Computed values

Si(100)(2×1) with two H atoms per dimer (one on each Si), etch step (*Si)2(*SiH)Si(OCH3) + HCl(g) → (*Si)2SiCl(OCH3) + *SiH2 (HCl breaking the Si-Si dimer bond), simulation box with 1.18 nm² in-plane area | r2SCAN+rVV10 (remark: this method missed its lab check on barriers) | activation energy Ea with respect to the adsorbed reactant state 1.31 eV | ΔETS vs. isolated reactants 0.94 eV | backward activation energy Ea,b 1.96 eV
alpha-cristobalite SiO2 (101) surface, single silanol coverage 4.9 /nm², reaction O-SiH2(NEt2)* + O3 → O-SiH2(NEtCHMe-OOOH)* (oxidant's insertion; following O-H* + SiH2(NEt2)2 → O-SiH2(NEt2)* + HNEt2; the grafted Si is bonded to one O of the surface), slab model with a 1.63 nm² lateral cell | HSE06-D3(BJ)//r2SCAN+rVV10 (remark: not checked against measurements; one determinant describes ozone poorly; other bonds change too) | Ea (relative to an intermediate) 0.29 eV | energy of the transition state above the separated reactants 0.08 eV | ΔE‡_rev 2.26 eV
[Au(C2H3O2)2]⁻ anion in water, linear, singlet, ligand bound by 2 carboxyl O; ligand, in any protonation state: acetate | B3LYP-D4/C-PCM with no outer waters | E_ZPE 263.4 kJ mol⁻¹ | number of atoms coordinated to Au 2
clean Ru(0001), band of the rock of CH3 bonded to N (mixed with the Hf-N stretch of N bonded to two C and Hf; skeletal bend at N bonded to two C and two Ru; the 4th highest in wavenumber of 4 such; 2 modes per cell) at the reacting site after the step Hf(NMe2)4 → Hf(NMe2)3* + NMe2*, computational cell 1.0 nm² in area | DFT-PBEsol (remark: such values missed their lab check in r2SCAN+rVV10; the product may have lower forms) | harmonic freq. (intensity-weighted avg.) 502 cm^-1
Si–N bond cleavage by aqueous HF2⁻ in the silicon nitride cluster model Si(NH2)2(OH)-NHSiH3, with 1 more explicit water and 1 M etchant, adduct-forming associative path | ωB97M-V/SMD//B3LYP-D4 (remark: this method missed its lab check; with so few waters the separated reactants lie too high, so the etchant seems too reactive) | electronic energy of the third intermediate (an adduct) with respect to the isolated reactants -39.3 kJ mol⁻¹ | electronic energy of the fourth transition state (Si–N bond breaking) with respect to the isolated reactants -31.0 kJ mol⁻¹ | E_elec(PC) rel. to isolated reactants -104.1 kJ mol⁻¹
cubic diindium trioxide, nearest-neighbor C_O–Ga_In pair, charge state +2, C1 symmetry | RPBE at r2SCAN's lattice | mean separation of the defect's carbon atom from 2 neighbouring oxygen atoms 1.282 Å
amorphous In-Ga-Zn oxide (In:Ga:Zn = 3:2:1), O atom (bonded to 2 In, 1 Ga and 1 Zn; 3.26 Å from the defect) at an O vacancy (charge 0; the missing O was bonded to 3 In and 1 Ga; nearest metals Ga at 1.6 Å, In at 2.0 Å, In at 2.6 Å, In at 2.6 Å and In at 3.6 Å) | HSE06 on r2SCAN geometries (remark: such values missed their lab check; a learned potential made the glass) | ¹⁷O quadrupolar coupling constant C_Q -1.97 MHz
the gas-phase oxidative addition CoCl2 + SiH2Cl2 → CoH(SiHCl2)Cl2 | ωB97M-V//ωB97X-D3(BJ) (remark: this method missed its lab check on transition metals' reaction enthalpies; a species has a lower, rearranged form) | enthalpy of reaction at 298 K 235.7 kJ mol⁻¹ | Gibbs free energy of reaction at 100 °C and 1 bar 281.8 kJ mol⁻¹ | Gibbs free energy of reaction at 200 °C and 1 bar 294.5 kJ mol⁻¹ | Gibbs free energy of reaction at 300 °C and 1 bar 306.9 kJ mol⁻¹ | Gibbs free energy of reaction at 400 °C and 1 bar 319.2 kJ mol⁻¹
silicon carbodiimide nitride [Aea2], Ru_i, chemical potentials referenced to the elemental phases | DFT-HSE06 (remark: a lower state may be missing; a hybrid suits this metal reservoir poorly; not checked against measurements) | formation energy in the -1 charge state with the Fermi level at the valence band maximum 7.14 eV | formation energy in the -2 charge state with the Fermi level at the valence band maximum 11.06 eV | formation energy in the -3 charge state with the Fermi level at the valence band maximum 16.24 eV | formation energy in the -4 charge state with the Fermi level at the valence band maximum 21.46 eV
initially bare α-Al2O3(1-102), after adsorbing 0.8 HF per nm², reaction HF(g) → HF(surface, split or whole), 1.22 nm² cell | (RPA+rSE)@PBEsol//r2SCAN+rVV10 (remark: not checked against measurements) | mean differential reaction energy over the range from zero to this coverage -2.17 eV
clean (-111) surface of monoclinic HfO2, one impact of a neutral 50 eV Ar atom, incident at 75° from the normal, on a line that passes 0.52 Å from O at the top and 1.84 Å from Hf 0.9 Å below the top, slab at 0 K, depths below the host's highest atom, negative above it | r2SCAN molecular dynamics (remark: one trajectory, not a mean) | potential energy change at 0.8 fs -0.02 eV | potential energy change at 5 fs -0.03 eV | potential energy change at 9.2 fs -0.03 eV | potential energy change at 13.4 fs 0.00 eV | potential energy change at 17.6 fs 0.01 eV | potential energy change at 21.7 fs -0.01 eV
Si0.5Ge0.5(100)-(2×1), with one Cl on each dimer atom, surface Cl atom (bonded to Al of the adsorbate; 0.5 Å below the adsorbate-free surface's top heavy atom) beside reacted AlMe3 (split into C2H6AlCl (with Cl from the slab, on Cl) and CH3 (on Si)), coverage 0.82 per nm² | r2SCAN ΔSCF on r2SCAN+rVV10 geometries (remark: its lab check passed, but had no case like this; one random arrangement of the alloy; other products may be lower) | Cl 2p3/2 binding energy (referenced to the vacuum level of the adsorbate-free surface, calibrated to one measured line) 203.94 eV